- carbon-doped oxide (SiCOH) with one CH3 per Si (amorphous Si22C22O33H66 model), reaction Si-O + H2 → Si-H + H-O of one molecule with one Si-O bond, at one 1.64 Å bond picked as typical, with the attacked Si bonded to 2 O and 2 C, and the leaving O to 2 Si at an angle of 149° to the bond: r2SCAN+rVV10 (remark: the glass is a bond-switching model) ZPE correction to the energy of the reactant complex (relative to the isolated molecule and pristine glass) 0.06 eV, ZPE correction to the TS energy (relative to the gas-phase molecule and the empty glass) 0.10 eV, ZPE correction to ΔE_rxn (relative to the separated gas molecule and glass) 0.24 eV
- hydrogenated amorphous silicon carbon nitride (SiCN:H) with 39 at.% H (model composition Si36N22C28H54), reaction Si-C + NH3 → Si-NH2 + H-C of one molecule with one Si-C bond, at one 1.92 Å bond picked for a low transition state, with the attacked Si bonded to 2 N and 2 C, and the leaving C to 1 H and 3 Si at angles of 93°, 102° and 146° to the bond: r2SCAN+rVV10 (remark: the glass is a bond-switching model) ZPE correction to the energy of the reactant complex (relative to the isolated molecule and pristine glass) 0.03 eV, ZPE correction to the TS energy (relative to the gas-phase molecule and the empty glass) -0.01 eV, ZPE correction to ΔE_rxn (relative to the separated gas molecule and glass) 0.12 eV
- Si40O40N18C10H14 model of amorphous SiOCN with 11 at.% hydrogen, reaction Si-O + H2O → Si-OH + H-O of one molecule with one Si-O bond, at one 1.62 Å bond picked as typical, with the attacked Si bonded to 3 O and 1 N, and the leaving O to 2 Si at an angle of 120° to the bond: r2SCAN+rVV10 (remark: the glass is a bond-switching model) ZPE correction to the energy of the reactant complex (relative to the isolated molecule and pristine glass) 0.09 eV
- fluorine-doped silicate glass (SiOF) with 7 at% F (Si36F8O68 supercell), reaction Si-F + H2O → Si-OH + HF of one molecule with one Si-F bond, at one 1.59 Å bond picked for a low transition state, with the attacked Si bonded to 1 F and 3 O, and the leaving F to 1 Si: r2SCAN+rVV10 (remark: the glass is a bond-switching model) ZPE correction to the energy of the reactant complex (relative to the isolated molecule and pristine glass) 0.08 eV, ZPE correction to the TS energy (relative to the gas-phase molecule and the empty glass) 0.02 eV, vibrational zero-point term in the reaction energy (starting from the free molecule and the gas-free glass, ending with the by-product as free gas) -0.01 eV